First-principles data

Compound  Symmetry  Case  Functional  Remark  Result
Sr2Pb3(100)  P4/mbm, tetragonal  12.6 Å film  optB88-vdW  -  surface energy 0.57 J/m^2
Mn2CoNi  P4/mmm, tetragonal  -  PBEsol  -  average volume per atom 11.5 Å3/atom
alpha-Si3N4  -  neutral Si-site vacancy (site 2 of 2), 28-atom cell, N-rich  AM05  doubtful: it includes the strain energy of another functional's geometry  defect formation energy 9.23 eV
AuInSn2  P-6m2, hexagonal  -  PET-MAD-S 1.6 (machine-learned potential)  -  bulk modulus B 60 GPa
Ba2N(11-20)  R-3m, rhombohedral  7.9 Å film  PBEsol  doubtful  D(E) averaged from about 0.2 eV below to about 0.2 eV above E_F 0.388 states/eV per atom
ilmenite-type MgGeO3  R-3  (11-20) surface, 9.8 Å film  rigid-ion Morse (force field)  -  surface energy 1.92 J/m^2
BN  -  (110) film, about 8 Å thick, with Al for the outermost B  LAK  -  electron affinity (EA) 2.53 eV
FePtGa2  P4/mmm, tetragonal  -  PBEsol  -  cell length a 2.986 Å; lattice constant c 5.892 Å; mass per unit volume 12.34 g/cm^3; average nearest-neighbor distance 2.536 Å; smallest interatomic separation 2.493 Å